Simulation summary

compound  space group  system  functional  remark  defect formation enthalpy ΔHf [eV]
AgCd2AlSe4  I-42m  neutral Se vacancy, 32-atom cell, from the pure elements  HSE06  doubtful: it includes the strain energy of another functional's geometry  3.11
Cd₄Sn₅GeO₁₆  P1̄  point defect V_O[0] (site 8 of 8), 26-atom cell, from the pure elements  SevenNet-0+D3(BJ) (machine-learned potential)  -  2.90
Rh₂NiGa₃  P4/mmm  point defect V_Ni[0], 24-atom cell, from the pure elements  r2SCAN  -  0.32
HfRhSn  P6̄2c  point defect Sn_Rh[0] (9-fold site), 36-atom cell, from the pure elements  AM05  doubtful: it includes the strain energy of another functional's geometry  3.87
Mg₃CdZn₄O₈  P3m1  point defect V_Mg[0] (site 1 of 3), 48-atom cell, from the pure elements  r2SCAN  -  8.66
LaPd₆Cu₆  C2/m  point defect V_Pd[0] (site 2 of 3), 26-atom cell, from the pure elements  HSE06  doubtful: it includes the strain energy of another functional's geometry  1.53
LaRuGe₃  I4mm  point defect V_Ge[0] (5-fold site), 25-atom cell, from the pure elements  PET-MAD-S 1.6 (machine-learned potential)  -  1.94
Ta₄V₃  P6/mmm  point defect v_Ta[0] (15-fold site), 28-atom cell, V-rich  HSE06  doubtful: it includes the strain energy of another functional's geometry  4.83
Ag₂HfCl₆  -  point defect V_Hf[0] in a sheet, 36-atom cell, from the pure elements  r2SCAN  -  10.79
TiGaF₅  C2/c  point defect V_F[0] (site 3 of 3), 28-atom cell, from the pure elements  MS-PBEl  doubtful: it includes the strain energy of another functional's geometry  3.81
NbTi2C3  P-3m1  neutral C vacancy (next to 3 Nb and 3 Ti), 24-atom cell, from the pure elements  HSE06  doubtful: it includes the strain energy of another functional's geometry  0.81
RuNiGaAl  Pmmm  point defect V_Ga[0], 32-atom cell, from the pure elements  r2SCAN+rVV10  -  2.36